Simulation summary

CoSnSi (P21/m) by r2SCAN meta-GGA => formation energy -0.05 eV per atom
La-Y-Ag-Zn compound LaYAgZn (F-43m) by mBEEF => formation energy -0.36 eV per atom
aluminum tin oxide Al2Sn4O11 (P-1) by rVV10 => formation energy -2.09 eV per atom
Fe6IrRh2Au3 (C2/m) by MS-B86bl (remark: doubtful: it includes the strain energy of another functional's geometry) => formation energy -0.04 eV per atom
Ba-Mg-Au compound BaMg2Au2 (I4/mmm) by HSE06 hybrid DFT => formation energy -0.60 eV per atom
La2AsO2 (I4/mmm) by WC => formation energy -2.76 eV per atom
cobalt nickel silicide CoNi3Si8 (Cmmm) by r2SCAN meta-GGA => formation energy -0.40 eV per atom
ordered Fe3Sn0.5Si0.5 (P4/mmm) by PET-OMat-S (machine-learned potential) => formation energy -0.09 eV per atom
In-Bi compound InBi (F-43m) by r2SCAN meta-GGA => formation energy -0.08 eV per atom
Ga5P3Se3 (Pmm2) by DFT (PBEsol) => formation energy -0.47 eV per atom
ScAgCuMg (F-43m) by DFT (PBEsol) => formation energy -0.23 eV per atom
Cd2SiO4 (C2/m) by MACE-MPA-0+D3(BJ) (machine-learned potential) => formation energy -1.79 eV per atom
aluminum lead bromide Al2PbBr6 (R3) by vdW-DF2 => formation energy -1.30 eV per atom
In3Ga3N4Sb2 (P3m1) by DFT (PBEsol) => formation energy 0.00 eV per atom
scandium indium aluminum nitride ScInAl2N4 (P2/m) by MACE-MPA-0+D3(BJ) (machine-learned potential) => formation energy -1.11 eV per atom
Ti-Pt-Ni compound TiPt2Ni (I-4m2) by PET-OMat-S (machine-learned potential) => formation energy -0.72 eV per atom